First-principles data

AgMnSe2 (R3m), (11-20) slab, 7.3 Å slab by DFT-PBEsol (remark: not the ground state) => mean distance to the closest neighbouring atom 2.455 angstrom, vertical distance between the film's topmost and bottommost nuclei 5.890 angstrom, minimum distance between any two atoms 2.407 angstrom